Calculated properties

At the ωB97M-V//ωB97X-D3(BJ) level, the gas-phase protolysis Cu(P(CH3)3)(acac) + N2H4 → Cu(P(CH3)3)(NH2NH) + Hacac (Hacac: acetylacetone (enol), acac: acetylacetonate) (remark: this method missed its lab check on transition metals' reaction enthalpies) shows a ΔH_rxn at 298 K of 116.6 kJ mol⁻¹, a ΔG of reaction at 100 °C and 1 bar of 106.4 kJ mol⁻¹, a ΔG of reaction at 200 °C and 1 bar of 103.6 kJ mol⁻¹, a ΔG of reaction at 300 °C and 1 bar of 100.9 kJ mol⁻¹ and a ΔG of reaction at 400 °C and 1 bar of 98.1 kJ mol⁻¹. At the r2SCAN-D4//ωB97X-D3(BJ) level, the gas-phase ligand exchange TiH3F + BH3 → TiH4 + BH2F (remark: not checked against measurements) shows a ΔH_rxn at 298 K of 104.4 kJ mol⁻¹. According to ωB97M-V//ωB97X-D3(BJ), the gas-phase insertion RuCl2(CO)3 + SiF2 → Ru(SiClF2)Cl(CO)3 (remark: this method missed its lab check on transition metals' reaction enthalpies) has a ΔH_rxn at 298 K of -278.6 kJ mol⁻¹, a ΔG of reaction at 100 °C and 1 bar of -211.8 kJ mol⁻¹, a ΔG of reaction at 200 °C and 1 bar of -193.3 kJ mol⁻¹, a ΔG of reaction at 300 °C and 1 bar of -174.8 kJ mol⁻¹ and a ΔG of reaction at 400 °C and 1 bar of -156.4 kJ mol⁻¹. At the CCSD(T)//ωB97X-D3(BJ) level, the gas-phase silylation reaction SiBr₄ + Si₂Cl₆ → SiBr₃SiCl₃ + SiBrCl₃ (remark: not checked against measurements) shows a ΔH_rxn at 298 K of -8.7 kJ mol⁻¹. According to PW6B95-D3(BJ)//ωB97X-D3(BJ), the gas-phase protolysis WH2Cp2 + CH3SH → WH2(CH3S)Cp + CpH (remark: the same calculation in ωB97M-V missed its lab check on transition metals' reaction enthalpies) has a ΔH_rxn at 298 K of 160.0 kJ mol⁻¹. According to PBE0-D3(BJ)//ωB97X-D3(BJ), the reaction of SiH(CH₃)₃ with PH₃ to form CH₃SiH(CH₃)PH₂ and CH₄ in the gas phase has a ΔH_rxn at 298 K of -27.7 kJ mol⁻¹. At the ωB97M-V//ωB97X-D3(BJ) level, gas-phase HI activation by MoBr₄ through oxidative addition to yield MoHBr₄I (remark: this method missed its lab check on transition metals' reaction enthalpies; a species has a lower, rearranged form) shows a ΔH_rxn at 298 K of 143.8 kJ mol⁻¹, a ΔG of reaction at 100 °C and 1 bar of 198.4 kJ mol⁻¹, a ΔG of reaction at 200 °C and 1 bar of 212.9 kJ mol⁻¹, a ΔG of reaction at 300 °C and 1 bar of 227.2 kJ mol⁻¹ and a ΔG of reaction at 400 °C and 1 bar of 241.4 kJ mol⁻¹. According to ωB97M-V//ωB97X-D3(BJ), the exchange reaction PtHF₅(g) + SiH₄(g) → PtH₂F₄(g) + SiH₃F(g) (remark: not checked against measurements; a species has a lower, rearranged form; strong spin-orbit coupling is left out) has a ΔH_rxn at 298 K of -615.1 kJ mol⁻¹, a ΔG of reaction at 100 °C and 1 bar of -620.4 kJ mol⁻¹, a ΔG of reaction at 200 °C and 1 bar of -621.8 kJ mol⁻¹, a ΔG of reaction at 300 °C and 1 bar of -623.0 kJ mol⁻¹ and a ΔG of reaction at 400 °C and 1 bar of -624.2 kJ mol⁻¹. At the PBE0-D3(BJ)//ωB97X-D3(BJ) level, the gas-phase protolysis SiCl(CH3)3 + PH3 → CH3SiCl(CH3)PH2 + CH4 shows a ΔH_rxn at 298 K of -21.4 kJ mol⁻¹. According to ωB97M-V//ωB97X-D3(BJ), NiCl₂(g) + (CH₃)₃CNH₂(g) → Ni((CH₃)₃CNH)Cl(g) + HCl(g) (remark: this method missed its lab check on transition metals' reaction enthalpies) has a ΔH_rxn at 298 K of 61.3 kJ mol⁻¹, a ΔG of reaction at 100 °C and 1 bar of 63.1 kJ mol⁻¹, a ΔG of reaction at 200 °C and 1 bar of 63.8 kJ mol⁻¹, a ΔG of reaction at 300 °C and 1 bar of 64.5 kJ mol⁻¹ and a ΔG of reaction at 400 °C and 1 bar of 65.1 kJ mol⁻¹. At the r2SCAN-D4//ωB97X-D3(BJ) level, the reaction of Al(C₂H₅)F₂ with HF to form AlF₃ and C₂H₆ in the gas phase shows a ΔH_rxn at 298 K of -174.9 kJ mol⁻¹. According to ωB97M-V//ωB97X-D3(BJ), the exchange reaction SiH₂I₂(g) + BCl₃(g) → SiHClI₂(g) + BHCl₂(g) (remark: not checked against measurements) has a ΔH_rxn at 298 K of -15.1 kJ mol⁻¹, a ΔG of reaction at 100 °C and 1 bar of -20.4 kJ mol⁻¹, a ΔG of reaction at 200 °C and 1 bar of -21.7 kJ mol⁻¹, a ΔG of reaction at 300 °C and 1 bar of -22.9 kJ mol⁻¹ and a ΔG of reaction at 400 °C and 1 bar of -24.0 kJ mol⁻¹. At the r2SCAN-D4//ωB97X-D3(BJ) level, the exchange reaction SiHCl₃(g) + SiH₄(g) → SiH₂Cl₂(g) + SiH₃Cl(g) (remark: not checked against measurements) shows a ΔH_rxn at 298 K of 9.3 kJ mol⁻¹. At the ωB97M-V//ωB97X-D3(BJ) level, the reaction of HfF₄ with PH₃ to form Hf(PH₂)F₃ and HF in the gas phase (remark: this method missed its lab check on transition metals' reaction enthalpies) shows a ΔH_rxn at 298 K of 167.2 kJ mol⁻¹, a ΔG of reaction at 100 °C and 1 bar of 159.8 kJ mol⁻¹, a ΔG of reaction at 200 °C and 1 bar of 157.9 kJ mol⁻¹, a ΔG of reaction at 300 °C and 1 bar of 155.9 kJ mol⁻¹ and a ΔG of reaction at 400 °C and 1 bar of 153.7 kJ mol⁻¹. According to PBE0-D3(BJ)//ωB97X-D3(BJ), the gas-phase protolysis Pt(CH3)Cp(OH)2 + H2O → PtCp(OH)3 + CH4 (remark: the same calculation in ωB97M-V missed its lab check on transition metals' reaction enthalpies) has a ΔH_rxn at 298 K of 27.9 kJ mol⁻¹. At the ωB97M-V//ωB97X-D3(BJ) level, the gas-phase addition of H₂S to OsO₄ to form OsO₃(OH)(SH) (remark: not checked against measurements) shows a ΔH_rxn at 298 K of 54.0 kJ mol⁻¹, a ΔG of reaction at 100 °C and 1 bar of 103.3 kJ mol⁻¹, a ΔG of reaction at 200 °C and 1 bar of 116.3 kJ mol⁻¹, a ΔG of reaction at 300 °C and 1 bar of 129.1 kJ mol⁻¹ and a ΔG of reaction at 400 °C and 1 bar of 141.7 kJ mol⁻¹. According to r2SCAN-D4//ωB97X-D3(BJ), the exchange reaction ZrF₄(g) + SiCl₄(g) → ZrClF₃(g) + SiCl₃F(g) (remark: not checked against measurements) has a ΔH_rxn at 298 K of -31.1 kJ mol⁻¹. According to r2SCAN-D4//ωB97X-D3(BJ), the exchange reaction InF₃(g) + TiCl₄(g) → InClF₂(g) + TiCl₃F(g) (remark: not checked against measurements) has a ΔH_rxn at 298 K of -84.5 kJ mol⁻¹. At the ωB97M-V//ωB97X-D3(BJ) level, the gas-phase abstraction Pt(acac)2 + CH3 → Pt(CH3C(O)CHC(CH2)O)(acac) + CH4 (acac: acetylacetonate) (remark: this method missed its lab check on transition metals' reaction enthalpies) shows a ΔH_rxn at 298 K of -43.4 kJ mol⁻¹, a ΔG of reaction at 100 °C and 1 bar of -43.3 kJ mol⁻¹, a ΔG of reaction at 200 °C and 1 bar of -43.3 kJ mol⁻¹, a ΔG of reaction at 300 °C and 1 bar of -43.4 kJ mol⁻¹ and a ΔG of reaction at 400 °C and 1 bar of -43.4 kJ mol⁻¹. According to r2SCAN-D4//ωB97X-D3(BJ), the gas-phase protolysis NiCp(NO) + HCl → NiCl(NO) + CpH (remark: the same calculation in ωB97M-V missed its lab check on transition metals' reaction enthalpies; spin-contaminated) has a ΔH_rxn at 298 K of 62.3 kJ mol⁻¹. At the CCSD(T)//ωB97X-D3(BJ) level, the reaction of GeH₃NH₂ with NH₃ to form GeH₂(NH₂)₂ and H₂ in the gas phase shows a ΔH_rxn at 298 K of -6.1 kJ mol⁻¹. At the PW6B95-D3(BJ)//ωB97X-D3(BJ) level, the gas-phase protolysis WH2Cp2 + CH3CH2OH → WH(CH3CH2O)Cp2 + H2 (remark: the same calculation in ωB97M-V missed its lab check on transition metals' reaction enthalpies) shows a ΔH_rxn at 298 K of 10.2 kJ mol⁻¹. At the PBE0-D3(BJ)//ωB97X-D3(BJ) level, the gas-phase ligand exchange GeH2Cl2 + AlH3 → GeH3Cl + AlH2Cl (remark: not checked against measurements) shows a ΔH_rxn at 298 K of -92.6 kJ mol⁻¹. At the ωB97M-V//ωB97X-D3(BJ) level, the gas-phase silylation MoO2I2 + SiHCl3 → MoO2(SiCl3)I + HI (remark: not checked against measurements; a species has a lower, rearranged form) shows a ΔH_rxn at 298 K of 112.0 kJ mol⁻¹, a ΔG of reaction at 100 °C and 1 bar of 116.2 kJ mol⁻¹, a ΔG of reaction at 200 °C and 1 bar of 118.4 kJ mol⁻¹, a ΔG of reaction at 300 °C and 1 bar of 120.6 kJ mol⁻¹ and a ΔG of reaction at 400 °C and 1 bar of 122.8 kJ mol⁻¹.